[r2SCAN] Ga2O3 in the amorphous phase, O atom (bonded to 3 Ga; 2.99 Å from the defect) at an O vacancy holding two H (charge 0; as two H on metals; the missing O was bonded to 3 Ga; nearest metals Ga at 1.8 Å, Ga at 1.9 Å, Ga at 2.0 Å, Ga at 2.8 Å and Ga at 3.2 Å) (remark: such values missed their lab check; a learned potential made the glass): quadrupole coupling C_Q of ¹⁷O = 5.53 MHz, field-gradient asymmetry η = 0.15
[HSE06 on r²SCAN geometries] In-Ga-Zn oxide (amorphous, 2:3:1 metal atomic ratio), O atom (of a hydroxyl; neighbours Ga at 1.89 Å (which has 4 O), Ga at 1.92 Å (5 O); H at 0.972 Å; 0.97 Å from the defect) at interstitial H (charge -1; as a hydroxyl; nearest metals Ga at 2.6 Å, Ga at 2.6 Å, Ga at 2.8 Å, Ga at 3.4 Å and Zn at 3.4 Å) (remark: such values missed their lab check; a learned potential made the glass; it may ionize in a larger cell; metals trap two of the electrons, and in HSE06 such forms are almost never as stable as charge +1): quadrupole coupling C_Q of ¹⁷O = 8.33 MHz, field-gradient asymmetry η = 0.51
[r2SCAN] amorphous oxide of In and Zn in the atomic ratio 1:5, O atom (bonded to 1 In and 3 Zn; 2.97 Å from the defect) at two interstitial H from a split H2 (charge 0; as one H on metal and a hydroxyl; the metals nearest to either H are Zn at 1.7 Å, Zn at 1.7 Å, Zn at 2.3 Å, Zn at 2.4 Å and Zn at 2.6 Å) (remark: such values missed their lab check; a learned potential made the glass): quadrupole coupling C_Q of ¹⁷O = -2.34 MHz, field-gradient asymmetry η = 0.80
[r²SCAN with semicore states] amorphous In-Ga-Zn oxide (In:Ga:Zn = 1:1:2), O atom (bonded to 1 Ga and 2 Zn at 1.82 to 1.89 Å) (the lower in coupling of 2 such), defect-free, quenched sample 7 (remark: such values missed their lab check; a learned potential made the glass): quadrupole coupling C_Q of ¹⁷O = 3.88 MHz
[LAK on r²SCAN geometries] amorphous oxide of In and Zn in the atomic ratio 5:1, O atom (bonded to 4 In at 2.13 to 2.44 Å), defect-free, quenched sample 7 (remark: such values missed their lab check; a learned potential made the glass): quadrupole coupling C_Q of ¹⁷O = 2.01 MHz
[r2SCAN] low-density amorphous structure of InGaZnO4 at 5.53 grams per cubic centimetre, O atom (bonded to 2 In, 1 Ga and 1 Zn; 2.45 Å from the defect) at an O vacancy with one H 2.2 Å away (charge -1; as H on metal; the missing O was bonded to 2 In and 1 Ga; the metals nearest to the vacant site are In at 1.4 Å, In at 1.9 Å, Ga at 2.9 Å, Zn at 3.0 Å and Ga at 3.1 Å) (remark: such values missed their lab check; a learned potential made the glass; it may ionize in a larger cell; metals trap two of the electrons, and in HSE06 such forms are almost never as stable as charge +1): quadrupole coupling C_Q of ¹⁷O = 2.99 MHz, field-gradient asymmetry η = 0.50
[r²SCAN with semicore states] amorphous oxide of In and Ga in the atomic ratio 3:1, O atom (bonded to 2 In and 1 Ga at 1.83 to 2.15 Å), defect-free, quenched sample 8 (remark: such values missed their lab check; a learned potential made the glass): quadrupole coupling C_Q of ¹⁷O = 5.96 MHz
[r2SCAN] amorphous oxide of Ga and Zn in the atomic ratio 5:1, O atom (bonded to 2 Ga and 1 Zn; 3.70 Å from the defect) at an O vacancy with one H 3.9 Å away (charge -1; as H on metal; the missing O was bonded to 2 Ga and 2 Zn; the metals nearest to the vacant site are Ga at 1.4 Å, Ga at 1.7 Å, Ga at 2.1 Å, Ga at 3.0 Å and Ga at 3.6 Å) (remark: such values missed their lab check; a learned potential made the glass; metals trap two of the electrons): quadrupole coupling C_Q of ¹⁷O = 5.80 MHz, field-gradient asymmetry η = 0.48
[LAK on r²SCAN geometries] amorphous oxide of Ga and Zn in the atomic ratio 1:1, O atom (bonded to 2 Ga and 1 Zn; 2.85 Å from the defect) at an O vacancy holding one H (charge -1; as H on metal; the missing O was bonded to 2 Ga and 1 Zn; nearest metals Ga at 1.9 Å, Zn at 2.1 Å, Ga at 2.6 Å, Zn at 3.0 Å and Zn at 3.1 Å) (remark: such values missed their lab check; a learned potential made the glass; metals trap two of the electrons): quadrupole coupling C_Q of ¹⁷O = 4.14 MHz
[r2SCAN] amorphous In-Ga-Zn oxide (In:Ga:Zn = 2:1:2), O atom (bonded to 1 In, 2 Ga and 1 Zn; 3.52 Å from the defect) at interstitial H (charge +1; as a hydroxyl; nearest metals Ga at 2.4 Å, Zn at 2.4 Å, Ga at 2.9 Å, Zn at 3.0 Å and In at 3.3 Å) (remark: such values missed their lab check; a learned potential made the glass; the sign means little, as η is near 1): quadrupole coupling C_Q of ¹⁷O = -1.90 MHz, field-gradient asymmetry η = 0.96
[LAK on r²SCAN geometries] In-Ga-Zn oxide (amorphous, 1:2:1 metal atomic ratio), O atom (bonded to 1 In, 2 Ga and 1 Zn; 3.51 Å from the defect) at an O vacancy holding one H (charge +1; as H on metal; the missing O was bonded to 1 In and 2 Zn; nearest metals Zn at 1.9 Å, In at 1.9 Å, Zn at 1.9 Å, Ga at 3.5 Å and Ga at 3.7 Å) (remark: such values missed their lab check; a learned potential made the glass; includes a lasting rearrangement of the glass): quadrupole coupling C_Q of ¹⁷O = -1.94 MHz
[r2SCAN] amorphous Ga-Zn oxide (Ga:Zn = 1:2), O atom (bonded to 1 Ga and 2 Zn; 2.35 Å from the defect) at interstitial H (charge -1; as a hydroxyl; nearest metals Zn at 2.3 Å, Zn at 2.4 Å, Zn at 2.4 Å, Zn at 2.7 Å and Ga at 2.9 Å) (remark: such values missed their lab check; a learned potential made the glass; it may ionize in a larger cell; metals trap two of the electrons, and in HSE06 such forms are almost never as stable as charge +1; includes a lasting rearrangement of the glass): quadrupole coupling C_Q of ¹⁷O = 5.29 MHz, field-gradient asymmetry η = 0.32
[LAK on r²SCAN geometries] amorphous In-Ga oxide (In:Ga = 1:5), O atom (bonded to 4 Ga; 2.64 Å from the defect) at interstitial H (charge -1; as H on metal; nearest metals Ga at 1.6 Å, Ga at 2.1 Å, In at 2.9 Å, Ga at 3.0 Å and Ga at 3.0 Å) (remark: such values missed their lab check; a learned potential made the glass; usually not the lowest form at this charge): quadrupole coupling C_Q of ¹⁷O = -1.77 MHz
[r2SCAN] amorphous In-Ga-Zn oxide (In:Ga:Zn = 1:4:1), O atom (bonded to 2 Ga and 1 Zn; 3.78 Å from the defect) at interstitial H (charge -1; as H on metal; nearest metals In at 1.9 Å, In at 2.1 Å, Ga at 2.8 Å, In at 3.0 Å and Ga at 3.0 Å) (remark: such values missed their lab check; a learned potential made the glass; usually not the lowest form at this charge): quadrupole coupling C_Q of ¹⁷O = 3.99 MHz, field-gradient asymmetry η = 0.75
[r2SCAN] amorphous oxide of In and Ga in the atomic ratio 2:1, O atom (bonded to 2 In and 1 Ga; to 3 In and 1 Ga without the defect; 2.75 Å from the defect) at an O vacancy (charge +2; the missing O was bonded to 2 In and 1 Ga; nearest metals Ga at 2.0 Å, In at 2.0 Å, In at 2.5 Å, In at 3.4 Å and In at 3.4 Å) (remark: such values missed their lab check; a learned potential made the glass): quadrupole coupling C_Q of ¹⁷O = 5.54 MHz, field-gradient asymmetry η = 0.06
[r²SCAN with semicore states] In-Ga-Zn oxide (amorphous, 1:1:4 metal atomic ratio), O atom (bonded to 1 In and 3 Zn at 1.89 to 2.23 Å), defect-free, quenched sample 6 (remark: such values missed their lab check; a learned potential made the glass): quadrupole coupling C_Q of ¹⁷O = -2.21 MHz